AgAl6Cu2Ni [P3m1, No. 156] | DFT (LDA) | electronic density of states near the Fermi level (within about 0.4 eV): 0.270 states/eV per atom
Al16Rh7Ti6 [Fm-3m, No. 225], zirconium on the titanium site, 1 in 6 | r²SCAN-L | electronic density of states near the Fermi level (within about 0.4 eV): 0.555 states/eV per atom
LaRuSi2 [P21/m, No. 11], gold on the ruthenium site, 1 in 8 | MS0 | electronic density of states near the Fermi level (within about 0.4 eV): 0.373 states/eV per atom
In2PdRh3Y2 [P3m1, No. 156], neutral indium-on-palladium antisite defect, 32-atom cell | hybrid DFT (HSE06) | electronic density of states near the Fermi level (within about 0.4 eV): 0.441 states/eV per atom
VSi2 [I4/mmm], Sn substituting for Si, 1 in 18 | r²SCAN+SOC | electronic density of states near the Fermi level (within about 0.4 eV): 0.411 states/eV per atom
Ag7Pt5 [Pm, No. 6] | DFT (r2SCAN) | electronic density of states near the Fermi level (within about 0.4 eV): 0.438 states/eV per atom
Sr2NiO3Cl [P4/nmm] | HISS | electronic density of states near the Fermi level (within about 0.4 eV): 0.122 states/eV per atom | spin polarisation of the electronic states near the Fermi level: 75.20 % | largest local spin magnetic moment μ_spin: 1.125 μ_B
NbPt2Si6W2 [Cm, No. 8] | HSE12s | electronic density of states near the Fermi level (within about 0.4 eV): 0.344 states/eV per atom